Computed values

According to r2SCAN+rVV10, B2H6 adsorbed on bare Si0.5Ge0.5(100), with buckled dimers (p(2×2)) (coverage 0.82 per nm², intact) (remark: one random arrangement of the alloy) has a shortest bond length between an H atom of the adsorbate and an Si atom of the surface of 1.85 Å and a largest Δr(B–H) upon adsorption of 0.048 Å. According to r2SCAN+rVV10, H adatom on the bare β-Si₃N₄(101̄0) surface (coverage of 0.76 nm⁻²) has a shortest bond length between an H atom of the adsorbate and an Si atom of the surface of 1.47 Å. According to rev-vdW-DF2, NbH3Cp2 adsorbed on Si-terminated NbSi2(10-12) has a closest H(ads)–Si(surf) contact of 1.74 Å, a closest H(ads)–Nb(surf) contact of 2.00 Å, a max. Nb-C bond length (adsorbate) of 2.41 Å, a longest intra-adsorbate C-C bond length of 1.43 Å and a max. Nb-H bond length (adsorbate) of 1.90 Å. According to rev-vdW-DF2, H* on Rh(111) with 15.9 pre-adsorbed Si* per nm² (slab area 1.57 × 10⁻¹⁴ cm² per cell) has a closest H(ads)–Si(surf) contact of 1.49 Å. At the rev-vdW-DF2 level, H(ads) on Si-precovered, Si-terminated C54-TiSi₂(111) (15.4 Si adatoms per nm²) (slab area 1.82 × 10⁻¹⁴ cm² per cell) (remark: the surface itself rearranges; the layer rearranges into a lower form than its reference; the layer is metastable) shows a closest H(ads)–Si(surf) contact of 1.50 Å. According to r2SCAN+rVV10, B₂H₆ on clean Si(100)-p(2×2) with buckled dimers (molecular adsorption, coverage 0.85 nm⁻²) (remark: at best metastable, as a reacted form is lower in r2SCAN+rVV10) has a shortest bond length between an H atom of the adsorbate and an Si atom of the surface of 1.87 Å and a largest Δr(B–H) upon adsorption of 0.050 Å.